Computed values

Calculations on a (100) slab of SnAsN3 (P2_1) with r²SCAN yield a surface energy of 0.9 J/m2.
Calculations on LiSrLaF6 (P3) with a photodiode's simulation (drift-diffusion, with HSE06's gap and AMSET on r2SCAN's bands) yield a bandwidth-efficiency product of 0.00 GHz and a quantum efficiency at 193 nm of 0.00 %.
With r²SCAN, we obtain for Ti6C2N (C2/m) a formation energy of -1.0 eV/atom.
With r²SCAN, we obtain for FeNi6 (R-3) a density of 9.05 g/cm³, an energy above competing phases of 29 meV/atom, a cohesive energy of 4.70 eV/atom and a states at Fermi level of 0.94 per eV per atom.
With AMSET without the carriers' screening of phonons (r2SCAN's bands fitted to HSE06's, with spin-orbit coupling), we obtain for SrBiO2Cl (Cmcm) a mobility of electrons at 900 K by AMSET of 1 cm²/(V s), a peak power factor with electrons at 900 K by AMSET of 3.9 μW/(cm K²), a Seebeck coefficient with 10¹⁹ electrons per cm³ at 900 K by AMSET of -537 μV/K, a peak figure of merit with electrons at 900 K for an assumed lattice of 0.30, a mobility of electrons at 900 K by AMSET along the second-best axis of 1 cm²/(V s) and a rate at which polar phonons scatter electrons in the pure crystal at 900 K of 1022.1 per ps.
With r²SCAN, we obtain for AgMg2InTe4 (I-42m) a lattice thermal conductivity in its best direction at 300 K by the Boltzmann equation in r2SCAN of 2.86 W/(m K) and a rise in the lattice thermal conductivity in r2SCAN at 300 K with one isotope of each element of 1.3 %.
Calculations on ScPdZn (Cmcm) with r²SCAN yield a volume of 17 Å³/atom.
With G0W0@r2SCAN, we obtain for In3S4 (Fd-3m) a narrowing of the bands at the Fermi level by G0W0 from r2SCAN of -8 %, an occupied bandwidth by G0W0 from r2SCAN of 2.08 eV and a quasiparticle weight Z at the Fermi level by G0W0 from r2SCAN of 0.678.
Calculations on YTa2Ga4 (I4/mmm) with r²SCAN yield a bulk modulus of 134 GPa.
With r²SCAN, we obtain for the (11-20) surface of Fe2Co3Si (P-3m1) a work function of 4.9 eV.
With r2SCAN+rVV10, we obtain for a (102) slab of Ca5Au3 (I4/mcm) a work function of 3.0 eV.
Calculations on a (310) slab of B2 YAl with r²SCAN yield a surface energy of 1.3 J/m2.
Calculations on the (001) surface of DyFeO3 (Pnma) with r2SCAN+U yield a surface energy of 1.5 J/m2.
With r²SCAN, we obtain for CaMg2UN4 (I4/mmm) a formation energy of -1.3 eV/atom.
With rev-vdW-DF2, we obtain for BiSb2S3 (P-3m1) a formation energy of -0.3 eV/atom.
Calculations on Fe4Co8Ga3Ge (R-3m) with r²SCAN yield a formation energy of -0.3 eV/atom.